| Formula | Symmetry | System | Theory | Remark | Result |
|---|---|---|---|---|---|
| luzonite Ga0.75Al0.25As | P-43m, no. 215 | Ca incorporated on the Ga sublattice, alloy with ordered site occupancies | DD-RSH-CAM | this method missed its lab check | highest stable charge state 0.00 e; lowest value of q among the stable charge states -1 e |
| zinc-blende ZnS | - | Pb incorporated on the Zn sublattice | HSE06 | a further charge may be stable | highest stable charge state 2 e; lowest value of q among the stable charge states 0.00 e |
| ordered Mg0.5Zn0.5O | Pmc2_1, no. 26 | In incorporated on the Mg sublattice, alloy with ordered site occupancies | HSE06 | a lower state may be missing; a further charge may be stable; this method missed its lab check | highest stable charge state 1 e; lowest value of q among the stable charge states 0.00 e |
| orthorhombic antimony triselenide | - | Be incorporated on the Sb sublattice, at the 4c position, 6 × Se at ⟨d⟩ = 2.95 Å | r2SCAN+rVV10 with HSE06 band edges | this method missed its lab check | highest stable charge state 1 e; lowest value of q among the stable charge states -1 e |
| ordered Ga0.5Al0.5Sb | P-4m2, no. 115 | N in an interstitial position, alloy with ordered site occupancies | r2SCAN+rVV10 with HSE06 band edges | a lower state may be missing; a charge may not be stable | highest stable charge state 1 e |
| zinc-blende CdTe | F-43m | Sb on Cd's site | r2SCAN+rVV10 with HSE06 band edges | a charge may not be stable; a further charge may be stable | highest stable charge state 2 e |
| galena (lead(II) sulfide) | Fm-3m, no. 225 | Si in an interstitial position | DD-RSH-CAM | a further charge may be stable; a lower state may be missing; this method missed its lab check | highest stable charge state 4 e; lowest value of q among the stable charge states 0.00 e |
| ordered Mg0.125Zn0.875Se | F-43m, no. 216 | Nb incorporated on the Mg sublattice, alloy with ordered site occupancies | DD-RSH-CAM | a charge may not be stable | highest stable charge state 3 e |
| CdI2-type hafnium disulfide | - | Co incorporated on the Hf sublattice | r2SCAN+rVV10 with HSE06 band edges | this method missed its lab check | highest stable charge state 0.00 e |
| BiSbTe3 | P2/m, no. 10 | Si incorporated on the Te sublattice, ordered-alloy host, defect on the 2n Wyckoff position with 1 Sb and 2 Bi neighbours (mean distance 3.04 Å) | DD-RSH-CAM | a further charge may be stable; this method missed its lab check | highest stable charge state 0.00 e; lowest value of q among the stable charge states -2 e |
| ordered In0.25Al0.75As | P-43m, no. 215 | P incorporated on the In sublattice, alloy with ordered site occupancies | r2SCAN with HSE06 band edges | - | highest stable charge state 2 e; lowest value of q among the stable charge states -1 e |
| ordered GeSe0.25S0.75 | P-1, no. 2 | I incorporated on the Se sublattice, alloy with ordered site occupancies | r2SCAN+rVV10 with HSE06 band edges | this method missed its lab check | highest stable charge state 1 e; lowest value of q among the stable charge states -1 e |